DFT results

According to r2SCAN+rVV10, AgGaTe<sub>2</sub> in P2<sub>1</sub>/c has a mean electron mass of 0.11 electron masses.
According to r2SCAN+rVV10, Sr<sub>2</sub>Pt<sub>4</sub>Bi<sub>3</sub>Sb in P-4m2 has a quadrupole coupling size (Sb) of 131 MHz and a highest NQR line (Sb) of 39.3 MHz.